Computed values

| formula | symmetry | system | method | result |
|---|---|---|---|---|
| monoclinic BaSiP2O8 | C2/m | -2.4% biaxial strain in (001), no Poisson relaxation | MACE-MPA-0 (machine-learned potential) | energy relative to the unstrained cell 13.53 meV/atom; mean in-plane stress, positive in tension -7.271 GPa |
| monoclinic ZrO2 | P21/c | -3% uniaxial strain along [001] | rigid-ion Morse (force field) | energy relative to the unstrained cell 6.984 meV/atom; uniaxial stress, positive in tension -6.622 GPa |